Calculated properties

Q: What does DD-PBE0 on HSE06 geometries give for the B–Ge complex (B_C–Ge_C) in cubic diamond (carbon) (charge 0, spin 1/2, about C3v symmetry, nucleus: B with 3 C at 1.54 Å and 1 Ge at 1.86 Å, part of the defect and with the most spin)?
A: The a_iso(¹¹B) is 31.1 MHz, the b(¹¹B) (A∥ = a + 2b) is 25.3 MHz, the CQ(¹¹B) is 2.10 MHz and the net unpaired spin inside the atomic Voronoi polyhedron is 0.284 electrons.

Task: estimate the DFT-HSE06 result for the B–Ga complex (B_Ga–Ga_As) in gallium arsenide (GaAs) (charge +1, spin 1/2, about Cs symmetry, nucleus: B with 1 Ga at 2.09 Å and 3 As at 2.14 to 2.16 Å, part of the defect, 2.09 Å from the atom with the most spin) (remark: probably depends on the cell's size; in a test radical the isotropic part was over 25% off the all-electron value).
Answer: a_iso(¹¹B) -12.3 MHz and b(¹¹B) (A∥ = a + 2b) -0.38 MHz

Q: What does DFT-HSE06 give for Al on Si's site next to B on Si's site in β-Si3N4 (space group P63/m) (charge -1, spin 1/2, about Cs symmetry, nucleus: B with 4 N at 1.59 to 1.63 Å, part of the defect, 1.63 Å from the atom with the most spin) (remark: in a test radical the isotropic part was over 25% off the all-electron value)?
A: The a_iso(¹¹B) is -18.6 MHz and the b(¹¹B) (A∥ = a + 2b) is 2.17 MHz.

Q: What does PBEsol on HSE06 geometries give for antisite B on the N sublattice in hexagonal boron nitride (at the measured lattice, charge +1, spin 1/2, about C1 symmetry, nucleus: B with 2 N at 1.41 to 1.44 Å and 1 B at 1.83 Å, 1.83 Å from the atom with the most spin) (remark: the state is in doubt)?
A: The a_iso(¹¹B) is 107 MHz, the b(¹¹B) (A∥ = a + 2b) is 14.8 MHz, the CQ(¹¹B) is 3.41 MHz and the net unpaired spin inside the atomic Voronoi polyhedron is 0.178 electrons.

Q: What does DD-PBE0 on HSE06 geometries give for the Al–B complex (Al_Si–B_Si) in sinoite (disilicon dinitride oxide) (charge -1, spin 1/2, about C1 symmetry, nucleus: B with 1 O at 1.46 Å and 3 N at 1.57 to 1.62 Å, part of the defect, 1.62 Å from the atom with the most spin)?
A: The a_iso(¹¹B) is -15.7 MHz, the b(¹¹B) (A∥ = a + 2b) is 2.28 MHz, the CQ(¹¹B) is 0.58 MHz and the net unpaired spin inside the atomic Voronoi polyhedron is -0.011 electrons.

Q: What does r2SCAN on HSE06 geometries give for the B–Mg complex (B_Al–Mg_Al) in aluminum nitride (AlN) (charge 0, spin 1/2, about Cs symmetry, nucleus: B with 3 N at 1.47 to 1.54 Å, part of the defect, 2.77 Å from the atom with the most spin) (remark: in a test radical the isotropic part was over 25% off the all-electron value)?
A: The a_iso(¹¹B) is -0.47 MHz and the b(¹¹B) (A∥ = a + 2b) is 0.54 MHz.